Calculated properties

a Σ9(114) grain boundary in Cu with S for its roomy atom by r²SCAN (relaxing) => segregation energy per defect -0.285 eV, boundary energy 0.543 J/m², excess volume 0.882 Å